First-principles data

1. ScAgCuMg intermetallic (space group F-43m): SevenNet-l3i5 (machine-learned potential) bulk modulus 73 GPa
2. scandium ruthenium silver carbide Sc2RuAgC (space group P4/mmm): PBEsol bulk modulus 141 GPa
3. Ti2CAs (space group P63/mmc): SevenNet-l3i5 (machine-learned potential) (remark: doubtful: it relaxed to a cell whose proportions differ from the given one's by over 8%) bulk modulus 136 GPa
4. Cs4ZnAsP (space group R3m): LDA bulk modulus 17 GPa